Computed values

monoclinic HfO2, Ni_Hf center, q = -2, spin state 2S = 2 | HSE06 (partly with r2SCAN force constants) + T-matrix (remark: not checked against measurements; the defect's scattering is probably a little low; a charged defect's resonance can depend on the cell's size; leaves out scattering by the defect's spin or reorientation; the host's anharmonic force constants fit less well than usual) | frequency of the lowest phonon-scattering resonance, sharp or broad, determined from scattering phase shifts 4.3 THz
w-AlN, Ru_i center, q = +2 | PBEsol (partly with r2SCAN force constants) + T-matrix (remark: not checked against measurements; the defect's scattering is probably a little low; a charged defect's resonance can depend on the cell's size) | frequency of the lowest phonon-scattering resonance, sharp or broad, determined from scattering phase shifts 5.9 THz